With r2SCAN+rVV10, we obtain for the band of the antisymmetric deformation of CH3 bonded to C (6 modes per cell) at the reacting site after the step O-H* + Hf(OEt)4 → O-Hf(OEt)3* + EtOH on (101)-oriented alpha-cristobalite SiO2 with 4.9 Q3 Si-OH surface sites per nm² (1.6 nm² cell) (remark: not checked against measurements; the product may have lower forms) an infrared intensity per cell for polarization perpendicular to the surface of 5.0 km/mol.